Calculated properties

We ran HSE06 ΔSCF on r2SCAN+rVV10 geometries on a Si atom (in SiH3; bonded to 3 H, and to Si of the surface) of the adsorbed product of the step Si-H* + SiH3(NiPr2) → Si-SiH3* + HNiPr2 on Si(100)-(2×1):H with H–Si–Si–H dimers (adsorption density 0.85 nm⁻²) (remark: its lab check passed, but had no case like this; the product may have lower forms) and found that its Si 2p3/2 binding energy (referenced to the vacuum level of the adsorbate-free surface, calibrated to one measured line) is 104.82 eV and its Si 2p3/2 core-level shift with respect to the substrate line is 0.91 eV.